| compound | symmetry | case | method | remark | threshold defect concentration (10% decrease in lattice thermal conductivity κ_lat, 300 K) [cm⁻³] | threshold defect concentration (50% decrease in lattice thermal conductivity κ_lat, 300 K) [cm⁻³] |
|---|---|---|---|---|---|---|
| zinc-blende GaAs | F-43m | Ta on Ga's site, neutral, 2 unpaired electrons | PBEsol (partly with r2SCAN force constants) + T-matrix and Boltzmann transport | the same calculation in r2SCAN missed its lab check; leaves out scattering by the defect's spin or reorientation; from a small supercell, whose images affect the defect strongly | 8.2e+18 | 1.7e+20 |